Task: estimate the PET-OMat-S (machine-learned potential) result for Ba1 H1 Mg1 P1 (P3m1, no. 156).
Answer: lowest optical phonon at the zone centre (negative if imaginary) 115.5 cm⁻¹

Q: What does MACE-MPA-0 (machine-learned potential) give for Al4 As1 Bi2 Sb1 (I-4, no. 82) (remark: without LO-TO splitting)?
A: The highest zone-center phonon is 289 cm⁻¹.

Q: What does GGA-PBEsol give for PtZn2Ga (P63/mmc)?
A: The bulk modulus is 135 GPa.

When ZnSe (F-43m) is measured, the band gap is 2.69 eV.
Q: What does HSE give for zinc selenide (P3m1, no. 156)?
A: The calculated band gap is 2.46 eV.